First-principles data

With PBEsol+DMFT, we obtain for L21 Fe2VSi (at 7.5 GPa) a largest lasting moment of a d shell in the paramagnet of 0.485 μB, a largest instantaneous moment of a d shell of 1.755 μB and a mass enhancement of the quasiparticles of 1.702. With CHGNet 0.3.0 (machine-learned potential), we obtain for Fe2Sb2O7 [C2/m, monoclinic] (remark: not the ground state; doubtful: it relaxed to a cell whose proportions differ from the given one's by over 8%; without LO-TO splitting) a top optical phonon of 775 cm⁻¹.